Calculated properties

When ZrPtSn in F-43m (temperature: 300, bands: hse06, carriers: holes, doping: 19) is calculated with AMSET (r2SCAN's bands fitted to HSE06's, with spin-orbit coupling), the fraction of hole scattering due to polar phonons in the pure crystal at 300 K is 90 %, the 1/τ_POP (holes, pure crystal, 300 K) is 20.7 per ps, the p-type conductivity at p = 10¹⁹ cm⁻³ and 300 K (AMSET) is 158 S/cm and the thermoelectric power from AMSET for 10¹⁹ holes/cm³ at 300 K is 356 μV K⁻¹.

We ran AMSET (r2SCAN's bands fitted to HSE06's, with spin-orbit coupling) on BeGeN2 in P41212 and found that its fraction of hole scattering due to polar phonons in the pure crystal at 300 K is 75 %, its AMSET p-type PF_best/PF_worst at 300 K and the optimal doping for the best axis is 2.0, its AMSET best-axis power factor S²σ at optimal hole doping at 300 K is 34.8 μW/(cm K²), its p-type conductivity at p = 10¹⁹ cm⁻³ and 300 K (AMSET) is 73 S/cm and its μh (p = 10¹⁹ cm⁻³, 300 K, AMSET) is 45 cm²/(V s).

We ran r2SCAN on LiPdGa in P-62m and found that its net magnetization is 0.00 μ_B/atom.

When PtVF8 in Pmna is calculated with r2SCAN+U+rVV10, the bulk elastic modulus is 42 GPa.